DFT results

F-terminated Si(100)-(2×1), one F per dimer atom, etch step (*Si)2(*SiF)Si• + IF5(g) → (*Si)2(*SiF)SiF + IF4(g) (the dangling bond taking F from IF5), periodic surface cell, 1.18 nm² in area / HSE06-D3(BJ)//r2SCAN+rVV10 (remark: this method missed its lab check on barriers; semilocal DFT tends to lower or remove radicals' barriers) / E_a from the adsorbed state: 0.39 eV / TS energy relative to separated reactants: -0.14 eV / energy barrier of the back reaction from the adsorbed products: 1.90 eV / maximum energy climb along the path through desorption, from any state to a later one: 0.39 eV
α-cristobalite SiO2(101) with 4.9 Cl per nm², etch step (*O)3SiCl + HF(g) → (*O)3SiF + HCl(g) (HF replacing Cl), 1.63 nm² cell / r2SCAN+rVV10 (remark: this method missed its lab check on barriers) / E_a (from the adsorbed state): 1.31 eV / barrier height relative to the separated reactants: 1.04 eV / energy barrier for the back reaction from the adsorbed product complex: 1.80 eV / overall activation barrier including desorption (largest uphill energy difference from any state to a later one): 1.31 eV